DFT results

1. Al₂Te₅ in I4/m, No. 87: PET-OMAD-S+D3(BJ) (machine-learned potential) ΔEf -0.24 eV atom⁻¹
2. MnWF₆ in R3̄, No. 148: rev-vdW-DF2 (remark: doubtful: it includes the strain energy of another functional's geometry) ΔEf -2.37 eV atom⁻¹
3. Y₄Al₂O in I4/mmm, No. 139: MACE-MPA-0 (machine-learned potential) ΔEf -1.06 eV atom⁻¹
4. MnCo₅Sb in P4/mmm, No. 123: PBEsol ΔEf 0.09 eV atom⁻¹